| Formula | Space group | Theory | Remark | Enthalpy of mixing ΔH_mix from the I4/mmm end members Ta3Ni2 and Ta3Pt2 [meV/atom] |
|---|---|---|---|---|
| Ta3NiPt | Fmm2 | OFR2 | doubtful: it includes the strain energy of another functional's geometry | -11.42 |